DFT results

Hg5GaP2O (P4/nmm) / r2SCAN+rVV10 / formation energy from the elements -0.18 eV/atom
half-Heusler CoMnTe(331) surface / r2SCAN meta-GGA / surface energy σ 1.09 J m⁻²
rhombohedral cesium thallium iodide Cs₃TlI₄(0001) surface (R3̄m, rhombohedral) / r2SCAN+rVV10 / surface energy σ 0.22 J m⁻²
Mn4SiB2 (Cmmm) / r2SCAN meta-GGA / mass density 6.16 g/cc / E_compound − E_competing phases 124 meV/atom / cohesive energy per atom 4.57 eV/atom / electronic density of states at the Fermi level N(EF) 0.43 per eV per atom
triclinic calcium aluminum carbide CaAlC₂ (P1, triclinic) / r2SCAN+rVV10 / magnetization M 0.00 μB/atom
monoclinic cesium beryllium vanadium sulfide CsBeVS₃ (C2/m, monoclinic) / r2SCAN meta-GGA / mass density 3.69 g/cc / E_compound − E_competing phases 44 meV/atom / cohesive energy per atom 4.30 eV/atom
tetragonal barium beryllium nitride BaBe₂N₂ (I4/mcm, tetragonal) / r2SCAN meta-GGA / bulk modulus K 105 GPa
orthorhombic Hf-Mn-Al compound HfMnAl (Imma, orthorhombic) / r2SCAN meta-GGA / formation energy from the elements -0.39 eV/atom
LiAg2F6 (P3) / r2SCAN meta-GGA / bulk modulus K 46 GPa
orthorhombic F₈TeTi (Pnma, orthorhombic) / r2SCAN+rVV10 / magnetization M 0.00 μB/atom
monoclinic iron oxide FeO₃ (C2/m, monoclinic) / r2SCAN+U / max. AM spin splitting 0.78 eV / mean altermagnetic band splitting 0.125 eV / energy by which the lowest altermagnetic ordering is favored over its best non-AM competitor 29.8 meV per magnetic atom
tetragonal thulium yttrium manganese carbide TmYMn₂C₂ (P4̄m2, tetragonal) / r2SCAN meta-GGA / formation energy from the elements -0.36 eV/atom
Cd4Ta2O9 (P-3c1) / r2SCAN meta-GGA / rigidity modulus 45 GPa / tensile modulus 122 GPa
tetragonal lithium rhodium beryllium hydride Li₁₈Rh₄Be₃H₁₅ (I4mm, tetragonal) / r2SCAN meta-GGA / rigidity modulus 41 GPa / tensile modulus 96 GPa
CuSc2O4 (P21/c) / r2SCAN meta-GGA / calculated direct band gap 2.25 eV
monoclinic strontium manganese oxide SrMn₃O₄ (C2/c, monoclinic) / r2SCAN+U / mass density 4.73 g/cc / E_compound − E_competing phases 32 meV/atom